Computed values

Calculations on Pt2SeO [P4/mmm] with TPSS (remark: doubtful: it includes the strain energy of another functional's geometry) yield a formation energy from the elements of 0.5 eV atom⁻¹.
Calculations on MgCdZn2O4 [Pm] (+2% biaxial strain in (010), no Poisson relaxation) with PBEsol (remark: doubtful: the k-mesh, or the interpolation on it, may be too coarse) yield a ⟨ε∞⟩ of 5.362.